With PET-OMat-S (machine-learned potential), we obtain for a (11-20)-oriented surface of TiHfCN (#160) (7.8 Å film) a surface energy σ of 2.91 J/m^2.